{"formula": "O2SW", "sg": "P4/mmm, #123", "xc": "DFT (LDA)", "remark": "doubtful: the cell and its end members may not have kept one structure", "formation energy referenced to the Pm-3m phases of WO3 and WS3 [meV per atom]": 7.738}